| Compound | Case | Functional | Remark | Result |
|---|---|---|---|---|
| gaseous SeH(tBu) | name: (tert-butyl)hydridoselenium | ωB97M-V//ωB97X-D3(BJ) | not checked against measurements; spin-contaminated; the ion is at best metastable | anion vertical detachment energy (the anion is in loosely held pieces) 2.29 eV |
| gaseous PtOCl | name: chlorooxoplatinum | PBE0-D3(BJ)//ωB97X-D3(BJ) | not checked against measurements | anion vertical detachment energy 3.68 eV |
| gaseous GaCl(NH3) | name: amminechlorogallium | ωB97M-V//ωB97X-D3(BJ) | not checked against measurements; the ion is at best metastable | anion vertical detachment energy (the anion is in loosely held pieces) 0.45 eV |
| gaseous Ta(NH2)3 | name: triamidotantalum | ωB97M-V//ωB97X-D3(BJ) | not checked against measurements; spin-contaminated; more diffuse functions might bind the anion more; the ion is at best metastable | anion vertical detachment energy 0.02 eV |
| gaseous NiI | name: nickel monoiodide | CCSD(T)//ωB97X-D3(BJ) | not checked against measurements; a ground state's spin is unsure; probably a little low, as the bonds to iodine come out too short | anion vertical detachment energy 1.48 eV |
| gaseous ScI | name: scandium monoiodide | ωB97M-V//ωB97X-D3(BJ) | not checked against measurements; probably a little low, as the bonds to iodine come out too short | anion vertical detachment energy 1.36 eV |
| gaseous AlH3(OH2) | name: aquatrihydridoaluminium | PBE0-D3(BJ)//ωB97X-D3(BJ) | not checked against measurements; the ion is at best metastable | anion vertical detachment energy (the anion is in loosely held pieces) 1.56 eV |
| gaseous GaH(NH3) | name: amminehydridogallium | ωB97M-V//ωB97X-D3(BJ) | not checked against measurements; the ion is at best metastable | anion vertical detachment energy (the anion is in loosely held pieces) 0.22 eV |
| gaseous 4-NCC6H4NH2 | name: 4-aminobenzonitrile | r2SCAN-D4//ωB97X-D3(BJ) | not checked against measurements; more diffuse functions might bind the anion more; the ion is at best metastable | anion vertical detachment energy 0.32 eV |
| gaseous ZnMe2(SMe2) | name: (dimethyl sulfide)dimethylzinc | ωB97M-V//ωB97X-D3(BJ) | not checked against measurements; spin-contaminated; the ion is at best metastable | anion vertical detachment energy (the anion is in loosely held pieces) 3.54 eV |
| gaseous GaH3(SMe2) | name: (dimethyl sulfide)trihydridogallium | CCSD(T)//ωB97X-D3(BJ) | not checked against measurements; the ion is at best metastable | anion vertical detachment energy (the anion is in loosely held pieces) 1.14 eV |
| gaseous RuOBr | name: bromooxoruthenium | ωB97M-V//ωB97X-D3(BJ) | not checked against measurements | anion vertical detachment energy 3.10 eV |
| gaseous C2F4 | name: tetrafluoroethylene | PBE0-D3(BJ)//ωB97X-D3(BJ) | not checked against measurements; the ion is at best metastable | anion vertical detachment energy 1.83 eV |
| gaseous Ru(Me-amd) | name: (N,N'-dimethylacetamidinato)ruthenium | PBE0-D3(BJ)//ωB97X-D3(BJ) | not checked against measurements | anion vertical detachment energy 0.59 eV |
| gaseous Ir(OH)2 | name: dihydroxoiridium | B2GP-PLYP-D3(BJ)//ωB97X-D3(BJ) | not checked against measurements | anion vertical detachment energy 2.17 eV |
| gaseous ZrF(NMe2) | name: (dimethylamido)fluorozirconium | CCSD(T)//ωB97X-D3(BJ) | not checked against measurements | anion vertical detachment energy 0.89 eV |
| gaseous Zr(OMe)2 | name: dimethoxozirconium | ωB97M-V//ωB97X-D3(BJ) | not checked against measurements | anion vertical detachment energy 0.77 eV |
| gaseous NbH3 | name: niobium trihydride | ωB97M-V//ωB97X-D3(BJ) | not checked against measurements | anion vertical detachment energy 1.43 eV |
| gaseous RhF3 | name: rhodium trifluoride | B2GP-PLYP-D3(BJ)//ωB97X-D3(BJ) | not checked against measurements; a ground state's spin is unsure; an electronic state is unsure | anion vertical detachment energy 4.01 eV |
| gaseous Sb(NH2) | name: amidoantimony | PBE0-D3(BJ)//ωB97X-D3(BJ) | not checked against measurements | anion vertical detachment energy 0.95 eV |
| gaseous SiH2=NH | name: silanimine | CCSD(T)//ωB97X-D3(BJ) | not checked against measurements | anion vertical detachment energy 0.99 eV |
| gaseous TiO(OH) | name: hydroxooxotitanium | PBE0-D3(BJ)//ωB97X-D3(BJ) | not checked against measurements; a ground state's spin is unsure; not a one-electron transition, so may not be a spectrum's first strong band | anion vertical detachment energy 1.21 eV |
| gaseous CF3Br | name: bromotrifluoromethane | ωB97M-V//ωB97X-D3(BJ) | not checked against measurements; spin-contaminated | anion vertical detachment energy 3.09 eV |
| gaseous CF3CN | name: trifluoroacetonitrile | B2GP-PLYP-D3(BJ)//ωB97X-D3(BJ) | not checked against measurements | anion vertical detachment energy 1.12 eV |